Simulation summary

| Compound | Space group | Case | Functional | Remark | WF [eV] |
|---|---|---|---|---|---|
| ZnAg6Au5(001) | Immm | 12.0 Å film | DFT (PBEsol) | - | 4.70 |
| Al3NiSc3Si2(10-10) | P-62m | 17.0 Å film | vdW-DF2 | - | 3.71 |
| Cu5Pt4(001) | I4/mmm | 7.6 Å film | r2SCAN+SOC | - | 5.17 |
| RhTaP(001) | Pnma | 7.1 Å film | r2SCAN meta-GGA | - | 4.23 |
| AlY(001) | Cmcm | 6.6 Å film | HSE12+SOC | - | 3.48 |
| Al4Si(100) | I4/m | 12.5 Å film | DFT-LDA | - | 4.31 |
| 2H-niobium ditelluride | - | 2D slab, 1 layer | r2SCAN+D3(BJ) | - | 5.15 |
| CuMg5 | - | (10-10) thin film, about 9 Å thick ({11-20} on the underlying hexagonal axes), with In for the outermost Mg | r2SCAN meta-GGA | - | 4.13 |
| CrHf2B6(10-10) | P6/mmm | 9.2 Å film | r2SCAN meta-GGA | doubtful | 4.37 |
| SrMg2AuGa | I4mm | (100) surface, 8.9 Å film | r2SCAN meta-GGA | - | 3.40 |
| TaIrZn2 | F-43m | (110) surface, 10.9 Å film | r2SCAN meta-GGA | - | 4.70 |
| HfTi7N4 | Imm2 | (010) surface, 3.5 Å film | HSE06 hybrid DFT | - | 3.74 |
| Nb2Rh | I4/mcm | (101) surface, 8.0 Å film | r2SCAN meta-GGA | - | 4.28 |
| Ni2PtCo2 | - | (001) thin film, about 8 Å thick ({110} on the underlying tetragonal axes), with Pd for the outermost Co | HISS | doubtful | 4.20 |
| Ga2Au2ScY(11-20) | P-3m1 | 8.8 Å film | mBEEF | - | 4.41 |
| Sn3IrCa(100) | I4mm | 9.5 Å film | WC | - | 4.04 |
| PdTi2Si2(100) | P4/mbm | 9.3 Å film | optB86b-vdW | - | 3.92 |
| Sn3PdPt2La2Ca(110) | Amm2 | 7.9 Å film | HSE06 hybrid DFT | - | 2.94 |
| TaH2 (tantalum dihydride) | - | (111) thin film, about 10 Å thick, with Cl for the outermost H | HSE06 hybrid DFT | - | 3.54 |
| Cu5Pt4Ge(100) | P-1 | 8.5 Å film | N12 | - | 4.57 |
| GaIr2Ca2(100) | Immm | 8.0 Å film | DFT-LDA | - | 3.48 |
| Ca8Sr4Ba(110) | C2/m | 15.5 Å film | r2SCAN+SOC | - | 2.67 |
| BSi2P(110) | I-42d | 12.3 Å film | r2SCAN+D4 | - | 4.83 |
| In2Zr4N(101) | I41/amd | 8.7 Å film | HISS | - | 3.38 |
| Ga2InN2As(100) | Imm2 | 6.9 Å film | r2SCAN meta-GGA | - | 4.46 |
| ZrIn2 | - | (001) film, about 14 Å thick, with Zn for the outermost In | DFT (PBEsol) | - | 3.83 |
| RhMn3 | - | (111) thin film, about 8 Å thick | DFT (PBEsol) | - | 5.10 |
| NiPdFe2(100) | I4/mmm | 5.4 Å film | rMS-RPBEl | - | 4.46 |
| RhIr2Fe(100) | I4/mmm | 3.8 Å film | r2SCAN meta-GGA | - | 5.08 |
| Sr2P | Fd-3m | (110) surface, 11.0 Å film | HSE06 hybrid DFT | - | 2.74 |
| Zn6AgPt5(010) | Cmmm | 6.0 Å film | DFT (PBEsol) | doubtful | 4.85 |
| SnNi8As2(100) | P-1 | 4.1 Å film | r2SCAN meta-GGA | - | 4.63 |